Computed values

[HSE06 ΔSCF on r²SCAN+rVV10 geometries] hydroxylated hexagonal La2O3(0001) (10.0 OH/nm²), surface O atom (bonded to H and 2 La, and to Hf of the adsorbate; level with the adsorbate-free surface's top heavy atom) beside the adsorbed product of the step O-H* + O-Hf(NEtMe)3* → (O)2Hf(NEtMe)2* + HNEtMe (earlier: Hf(NEtMe)4 binds at O-H and loses NEtMe as HNEtMe), coverage = 0.83/nm2 (remark: its lab check passed, but had no case like this; one of several forms of this termination; the surface is metastable, as it has a lower form; the substrate's O line converged slowly; the product may have lower forms; a little less sure, as it converged slowly): O 1s relative binding energy (substrate line set to zero) = 2.88 eV
[transition-state theory on HSE06-D3(BJ)//r²SCAN+rVV10] a-Si3N4 surface bearing 4.3 NH2 groups and 4.3 NH groups per nm², reaction N-H* + Ru(EtCp)2 → N-Ru(EtCp)* + EtCpH (Ru(EtCp)2 = bis(ethylcyclopentadienyl)ruthenium) at a full inhibitor layer of dichlorodimethylsilane (bound by SiMe2Cl2 + H* → SiC2H6Cl* + HCl; 2.6 per nm²), surface cell area 1.16 nm², p = 10 Pa (remark: not checked against measurements; a higher saddle may lie on the way; an unconfirmed saddle; its edge-sharing tetrahedra may be unusually reactive; one patch of a glass that a learned potential made; the separated products may be too high; the slab has a lower form; with estimated vibrations): log10 of the net rate per site in s⁻¹ at 150 °C, for this reaction in the absence of competing ones = -42.8, log10 of the net rate per site in s⁻¹ at 250 °C, for this reaction in the absence of competing ones = -34.9, log10 of the net rate per site in s⁻¹ at 350 °C, for this reaction in the absence of competing ones = -29.5
[r²SCAN-D4/SMD//B3LYP-D4] In-Sb bond breaking by HF(aq) in InSb modeled as an InCl2(H2O)-SbH2 cluster, 3 additional explicit water molecules, 1 M etchant, pathway in which the metal first binds the incoming group (remark: this method missed its lab check; includes the metal's uptake of water; the metal may hold too few waters): G(reactant complex) − G(separated reactants) at 25 °C = 7.0 kJ/mol, ΔG_TS1 relative to the sum of the isolated reactants (In–F bond making, T = 25 °C) = 24.8 kJ/mol, ΔG for forming the first intermediate, with the bond unbroken and a new non-water ligand on the metal, from the separate reactants at 25 °C = 7.4 kJ/mol, ΔG(separated reactants → TS2) at 25 °C (H transfer) = 92.9 kJ/mol, Gibbs free energy of the second intermediate (bond intact, new non-water ligand on the metal) relative to the separated reactants at 25 °C = 47.0 kJ/mol, Gibbs free energy of the product complex relative to the separated reactants at 25 °C = 40.1 kJ/mol
[ωB97X-D3(BJ)] gaseous Zr(SH)⁺, triplet, cation of: (sulfanyl)zirconium: net Hirshfeld charge on the Zr atom = 0.97 e, SH group Hirshfeld charge = 0.03 e, Hirshfeld spin population ρ_spin(Zr) = 1.97, Hirshfeld spin population on the sulfanyl ligand = 0.03